DFT results

bare a-InGaZnO4, Zn atom (bonded to 2 C, and to O and Zn of the surface) of intact adsorbed ZnEt2, adsorbate coverage of 0.86 per nm²
functional: r²SCAN on r²SCAN+rVV10 geometries
remark: one small patch, and a learned potential made the glass; at best metastable, as a reacted form is lower
atoms-in-molecules (AIM) charge on Zn in the ground state: 0.90 e
final-state Bader charge of Zn, including the core-hole charge: 1.44 e
change in adsorbate Bader electron population from the ground state to the core-hole state (overestimates electron transfer): 0.22

Si(100)-(2×1), with one OH and one H on each dimer, and every OH on the same side of the row, N atom (in C9H24HfN3; bonded to 2 C and Hf; one of 3 alike) of the adsorbed product of the step O-H* + Hf(NEtMe)4 → O-Hf(NEtMe)3* + HNEtMe, coverage 0.85 per nm²
functional: HSE06 ΔSCF on r²SCAN+rVV10 geometries
remark: not checked against measurements; the product may have lower forms
change in N 1s binding energy from its value for N bonded to 2 C and one Hf in tetrakis(ethylmethylamido)hafnium(IV) vapour: -0.32 eV

hafnium oxide (Pca2_1, #29), H interstitial, spin state with total moment 1 μB for defect charge 0 and 0 μB for defect charge -1, metastable form of the defect at charge 0
functional: HISS
remark: one charge is never the lowest (negative U)
mass-weighted atomic displacement between the relaxed 0 and -1 charge states: 4.52 amu^½ Å
maximum atomic displacement between charge states 0 and -1: 0.45 Å

unsupported 8-cation-layer (101) slab cleaved from ferroelectric o-Hf0.5Zr0.5O2 (Pca21), spontaneous polarization along c, Hf/Zr/Hf/Zr plane sequence, top and bottom surfaces each with 5 H2O added per 37 Å²
functional: r²SCAN+rVV10
remark: not checked against measurements
mean bond length of oxygen with 3 cation neighbours on the negatively polarised face: 2.10 Å
mean Bader charge on O atoms coordinated to 3 cations on the negatively poled surface: -1.32 e
avg. OH–cation bond length (OH bound to 1 cation, negative polar face): 2.09 Å
mean q_Bader of OH bound to 1 cation (P− surface): -0.67 e
d_avg(OH–cation) for 2-fold coordination at the negative polar surface: 2.15 Å
average net Bader charge of 2-fold cation-coordinated OH at the negative polar surface: -0.68 e

a-Si3N4 surface bearing 4.3 NH2 groups and 4.3 NH groups per nm², butylsilane adsorbed, in-plane cell area 1.16 nm²
functional: transition-state theory on r²SCAN+rVV10
remark: not checked against measurements; one patch of a glass that a learned potential made; the slab has a lower form
Arrhenius activation energy Ea,des for desorption of the intact molecule, T = 250 °C: 0.55 eV
log10(A_des / s⁻¹) for molecular desorption at 250 °C: 17.4
log10(k_des/s⁻¹) for molecular desorption at 150 °C: 10.8
log10(k_des/s⁻¹) for molecular desorption at 250 °C: 12.1
log10(k_des/s⁻¹) for molecular desorption at 350 °C: 12.9

the gas-phase dissociation Pb(OH)2 → Pb(OH) + OH
functional: PBE0-D3(BJ)//ωB97X-D3(BJ)
remark: not checked against measurements
ΔE_diss(0 K): 3.30 eV

clean Ga-adatom GaN(000-1)-(2×2) surface, reaction Ga(CH3)3(g) → Ga(CH3)2* + CH3* (dissociative adsorption; Ga(CH3)2 goes to the N rest atom and CH3 to the Ga adatom) at an adatom and the nearest rest atom (bare Ga and bare N), in-plane supercell area 1.05 nm²
functional: ωB97M-V//r²SCAN+rVV10
remark: r2SCAN+rVV10 missed its lab check on barriers
surface reaction barrier from the adsorbed reactant, E_act: 0.03 eV
ETS relative to separated reactants: -2.44 eV
activation energy of the reverse reaction: 1.41 eV

a-In–Ga–Zn–O with cation ratio In:Ga:Zn = 2:1:1, In atom (bonded to 6 O; 3.40 Å from the defect) at interstitial H (charge -1; as a hydroxyl; nearest metals Zn at 2.4 Å, Zn at 2.5 Å, In at 2.6 Å, In at 2.8 Å and In at 3.0 Å)
functional: DFT-r2SCAN
remark: not checked against measurements; a learned potential made the glass; metals trap two of the electrons, and in HSE06 such forms are almost never as stable as charge +1; without the cell's charged background, about 0.2 eV higher per unit of positive charge; with the core hole its sign may differ
In 1s binding energy shift without final-state effects, relative to the In average in the defect-free film: -0.03 eV
initial-state In 1s core-level binding energy shift relative to the same atom in the defect-free structure: 0.06 eV

single Cr adatom on unpassivated Ti-terminated TiN(111)
functional: transition-state theory on rev-vdW-DF2
remark: the same calculation in r2SCAN+rVV10 missed its lab check on barriers; the program warned about an electronic state; only a scale, as the barrier is under 3 kT
surface-diffusion hop rate per path, lowest-barrier direction, 250 °C: 1.5e+11 s⁻¹
surface-diffusion hop rate per path, lowest-barrier direction, 400 °C: 2.7e+11 s⁻¹

GaN:In (33.3 cat%), layered hexagonal structure with the layers fixed flat, epitaxially strained to the (0001) plane of the wurtzite phase at -2% biaxial strain, single Ga32In16N48 SQS
functional: r²SCAN+rVV10
crystal volume per cation-sublattice site: 26.09 Å^3
c/a ratio: 1.789
mean in-plane stress (tensile positive): -15.5 GPa

wurtzite GaN with 16.7% Mg and 16.7% Hf on the cation sublattice, zero pressure, single Ga32Mg8Hf8N48 SQS realization, lowest switching path found with all atoms free to move independently, 48 f.u.
functional: DFT-r2SCAN
remark: not checked against measurements
polarization switching barrier: 84.0 meV per formula unit

In-site-doped InGaZnO4 (R3m, Sn/(Sn + In) = 6.25 at.%, N_Sn = 7.7×10²⁰ cm⁻³), crystal with separate Ga and Zn layers, neutral dopants in a periodic supercell, undoped r2SCAN lattice parameters, without SOC
functional: LAK on r²SCAN geometries
remark: the same calculation in HSE06 missed its lab check
calculated band gap change of the undoped host at the same electron concentration in a jellium background: 0.010 eV
optical gap widening in a charged cell of the undoped host with as many extra electrons and a uniform positive background: 0.990 eV
m*e,opt of the undoped host at matched carrier density with jellium compensation: 0.393 m_e
unscreened ħω_p (undoped host, same electron count, jellium background): 1.64 eV

Pd (single atom) / free-standing pristine 1L 1T-HfS2, where the atom settles on the sheet
functional: r²SCAN+rVV10
remark: this method missed its lab check
absolute out-of-plane displacement from the sheet mid-plane: 2.05 Å

Ge at the Σ5 (210)[001] symmetric tilt grain boundary in fcc Cu, one solute atom per 0.86 nm²
functional: DFT-r2SCAN
remark: this method missed its lab check
segregation energy at the most stable site, relative to a substitutional site in bulk Cu (negative = favorable segregation): -0.42 eV

the reaction SiHN(CH3)2* → SiN(CH3)2* + H* on Si-terminated TaSi2(10-12)
functional: optB88-vdW//rev-vdW-DF2
remark: not checked against measurements
reaction energy E_rxn, non-interacting separate adsorbates: -0.06 eV

RP-phase Ba2ZrO4, (001)-oriented single-domain P42/ncm film, misfit strain um = +2%, parent RP axes ordered a ≤ b, 0 K, fixed-strain boundary conditions
functional: DFT (LDA)
remark: not checked against measurements
orientationally averaged static dielectric constant: 39.7
static εr perpendicular to the film surface: 17.7
static dielectric constant ε0 in the a direction: 50.7
static permittivity in the b direction: 50.7
static relative permittivity along the c axis: 17.7